Simulation summary

* Sn(100) [I4₁/amd]/BaO(100) [Fm3̄m]: r2SCAN+rVV10 (remark: this method failed a lab check: work of separation) work of separation 0.63 J/m²
* MoB(001) [I4₁/amd]/RaF₂(110) [Fm3̄m]: r2SCAN+rVV10 (remark: this method failed a lab check: work of separation) work of separation 0.44 J/m²
* Pnma TiB(001) on P63/mmc SrCuAs(10-10): r2SCAN+rVV10 with HSE06 band edges (remark: this method failed a lab check: a barrier's change between two metals on one substrate) electron barrier 0.46 eV, hole barrier 0.07 eV
* BiOI on MoSi2N4: HSE06 with r2SCAN's spin-orbit shift calculated lower sheet's gap 2.396 eV, calculated upper sheet's gap 2.015 eV
* TmOI(001) [P4/nmm]/Ba₂BiSbO₆(011̄2) [R3̄]: r2SCAN+rVV10 shortest distance across 3.28 Å
* film of NdAlO₃(101̄4) [R3̄c] on CdSe(110) [F4̄3m]: r2SCAN+rVV10 with HSE06 band edges (remark: 4f levels left out) valence offset (film less substrate) -2.02 eV, conduction offset (film less substrate) 2.27 eV
* V₃Ir contact on InGaAs₂(110): r2SCAN interface energy 1.26 J/m²
* a-Tm₀.₇La₀.₃O₁.₅ in contact with GaN: r2SCAN (remark: a learned potential made the glass) insulator density 7.767 g/cm³, insulator's optical permittivity 3.812
* a-Be₀.₆La₀.₄O₁.₂ in contact with 4H-SiC: r2SCAN with hybrid band edges (remark: a learned potential made the glass) hole barrier 1.985 eV
* H interstitial at the Pt(110)/β-Ga₂O₃(100) interface, 1.89×10¹⁴ per cm²: HSE06 (remark: the contact is strongly strained; a lone dopant may differ; an idealized interface; the same calculation in r2SCAN failed its lab check on Si and Ge) segregation energy (from the interior of β-Ga2O3) -1.58 eV, segregation energy (from the interior of Pt) -1.03 eV, partition energy (inside Pt less inside β-Ga2O3) -0.56 eV
* a-Sc₀.₈Sm₀.₂O₀.₉₁N₀.₃₉ in contact with 4H-SiC: dielectric-dependent PBE0 (remark: a learned potential made the glass; 4f levels left out) calculated insulator gap 3.813 eV
* BeCo contact on 4H-SiC(0001̄): r2SCAN interface energy 1.09 J/m²